Computed values

Compound  Space group  Case  Functional  Remark  E_surf [J/m²]
orthorhombic NiMnGe(010) slab  Pnma  thickness t = 7.3 Å  LDA  doubtful: it includes the strain energy of another functional's geometry  2.4
intermetallic Zr3Au(110) slab  P4/mmm  thickness t = 9.0 Å  PET-OMAD-S (machine-learned potential)  -  1.5
intermetallic TaRh2Al(110) slab  P4/mmm  thickness t = 8.1 Å  LDA  doubtful: it includes the strain energy of another functional's geometry  2.9
intermetallic AgSn2Bi(001) slab  P21/m  thickness t = 11.1 Å  WC  -  0.5
Fr2NiCl6 (francium nickel chloride)  Fm-3m  (110) facet, thickness t = 14.5 Å  PBEsol  -  0.1
Ga3NAsSb(100) slab  Imm2  thickness t = 3.7 Å  LDA  doubtful: it includes the strain energy of another functional's geometry  0.5
SnPbSSe(010) slab  P21/m  thickness t = 8.4 Å  HSE06  -  0.1
BeTlCl3 (beryllium thallium chloride)  C2/m  (110) facet, thickness t = 20.4 Å  HSE06  -  0.1
IrSn4  Ccce  (010) surface, 11.5 Å film  PBEsol  -  0.7
Au3Cu  P63/mmc  (10-11) surface, 10.1 Å film  PBEsol  -  1.2
intermetallic Pt2Pd(110) slab  I4/mmm  thickness t = 9.8 Å  LDA  doubtful: it includes the strain energy of another functional's geometry  2.3
intermetallic NiSn(10-11) slab  P6/mmm  thickness t = 11.4 Å  HSE06  doubtful: it includes the strain energy of another functional's geometry  1.2
intermetallic Zr4CoAg(110) slab  P4/mmm  thickness t = 9.0 Å  PET-OMat-S (machine-learned potential)  -  1.4
α-Ga2O3  R-3c  (11-20) surface, 7.5 Å film  MACE-MPA-0 (machine-learned potential)  -  1.3
AlTi4GeN2(11-20) slab  P-6m2  thickness t = 6.0 Å  PBEsol  -  2.3
HfGe2  Cmcm  (100) surface, 9.5 Å film  r²SCAN+SOC  doubtful: it includes the strain energy of another functional's geometry  1.7